Calculated properties

Within ωB97M-V/SMD//B3LYP-D4 with 12 explicit outer waters, [Ga(C$_2$H$_6$O$_7$P$_2$)(H$_2$O)$_4$]+ in water (octahedral, singlet, ligand bound by 2 phosphoryl O, protonated at alcohol O and phosphoryl O ×2; ligand, in any protonation state: 1-hydroxyethane-1,1-diphosphonate) is found to have a combined IAO charge of all outer-sphere H2O molecules of 0.58 e. gaseous Ni(CO)2(N2)⁻ (doublet, anion of: dicarbonyl(dinitrogen)nickel) was studied in ωB97X-D3(BJ), where its center-to-ligand Ni-C separation equals 1.758 Å, its center-to-ligand Ni-N separation equals 1.826 Å, its C-Ni-C bond angle equals 122 deg and its C-Ni-N bond angle equals 119 deg. substitutional ruthenium on an tantalum site in a-Ru$_{37}$Ta$_{37}$N$_{26}$ (unweighted average over sites) was studied in r2SCAN (remark: not checked against measurements; a learned potential made the glass; only 2 sites gave a value), where its formation energy of the substitutional atom, bulk Ru and Ta references equals 2.33 eV. the reaction AlH(EtCp)* → AlH* + (EtCp)* on Al/Ni-terminated NiAl(110) was studied in r2SCAN+rVV10//rev-vdW-DF2 (remark: this method puts whole depositions too far uphill), where its energy change of the surface reaction, each species adsorbed on its own equals 0.30 eV. The (F$_{\mathrm{O}}$ + Al$_{\mathrm{Si}}$) complex in alpha-quartz SiO$_2$ [P3$_2$21] (charge +1, spin 1/2, about C1 symmetry, nucleus: O with 2 Si at 1.60 to 1.62 Å, 5.03 Å from the atom with the most spin) was studied in DD-PBE0 on HSE06 geometries (remark: HSE06, which gave the structure, may spread the hole too far), where its ¹⁷O A$_{iso}$ equals -3.51 MHz, its oxygen-17 anisotropic hyperfine constant b, defined by A∥ = a + 2b equals -1.69 MHz, its C$_Q$(¹⁷O) equals -5.41 MHz and its spin density integrated over the atom's Voronoi cell equals 0.008 electrons. Within r2SCAN-D4//ωB97X-D3(BJ), gaseous Zr(allyl)Cl3 (name: (allyl)trichlorozirconium) (remark: not checked against measurements) is found to have a vertical ionization energy of 8.82 eV, an IE_ad of 8.26 eV, a vertical electron affinity (VEA) of 0.99 eV, an AEA of 1.61 eV and a vertical detachment energy of the anion of 2.03 eV. the reaction Rh(acac)* → Rh* + acac* on Rh(111) (acac: acetylacetonate) was studied in harmonic transition-state theory on rev-vdW-DF2 (remark: this method missed its lab check on barriers; the saddle has no imaginary mode on a rigid slab), where its log10(k$_f$/s⁻¹) at 200 °C equals 6.4, its log10(k$_f$/s⁻¹) at 300 °C equals 7.4, its log10(k$_f$/s⁻¹) at 400 °C equals 8.1 and its common logarithm of the rate constant of the back reaction in s⁻¹ per site, at 300 °C and unit coverages equals 9.7. A Mo atom (bonded to 2 O and 2 Cl, and to O of the surface) of intact adsorbed MoO2Cl2 on (2×2) phase of fcc-site O on Ir(111) at 1/4 ML coverage (θ = 0.98 nm⁻²) was studied in PBEsol ΔSCF on r2SCAN+rVV10 geometries (remark: not checked against measurements; a bond of the surface opens; less sure for a transition metal in a compound), where its Mo 3d5/2 XPS chemical shift vs. Mo bonded to 2 O and 2 Cl in MoO$_2$Cl$_2$ vapor with the adsorbate-free surface's work function added equals -3.47 eV. the reaction NH3* + F* → NH2* + HF* on Ni/Si-terminated NiSi(111) was studied in optB88-vdW//rev-vdW-DF2 (remark: not checked against measurements), where its energy change of the surface reaction, each species adsorbed on its own equals 1.63 eV. Interstitial Ni in InAl7N8 [Cm] (an ordered alloy) was studied in r2SCAN with HSE06 band edges (remark: a lower state may be missing), where its zero-phonon line for electron capture in charge state +2 equals 2.61 eV, its relaxation energy for electron capture in charge state +2 equals 1.09 eV, its average phonon energy ⟨ħω⟩ for electron trapping at a defect of charge +2 equals 57 meV, its classical CC-diagram barrier to nonradiative electron trapping by a defect of charge +2 equals 0.52 eV and its emission bandwidth at room temperature for electron capture by a center of charge +2 equals 0.66 eV. a lone Sn atom on free-standing graphene with a triangular tetravacancy (central C and its three neighbours missing) singly H-terminated at its 6 rim sites was studied in HSE06+rVV10 on r2SCAN+rVV10 geometries (remark: not checked against measurements), where its through-sheet diffusion barrier from where the atom lands equals 1.53 eV. Within PBEsol ΔSCF on r2SCAN geometries, Hf on Si's site in 4H-SiC [P63mc] (4H polytype, charge 0, on the Si site with 4 C at 1.88 to 1.89 Å, atom: C with 4 Si at 1.91 to 1.92 Å, 3.0 Å from the defect) (remark: such values missed their lab check) is found to have a ΔE$_B$(C 1s) relative to the same site in the perfect lattice of 0.19 eV and a C 1s core-level binding energy shift relative to the average over C sites in the perfect crystal of 0.22 eV.